Task: estimate the ωB97X-D3(BJ) result for the product complex for the gas-phase ligand-exchange reaction TiHBr3 + AlH3 → TiH2Br2 + AlH2Br (spin multiplicity 1).
Answer: Al-Br distance (bond that the reaction forms) 2.25 Å and Al-Br Mayer bond order (bond that the reaction forms) 1.17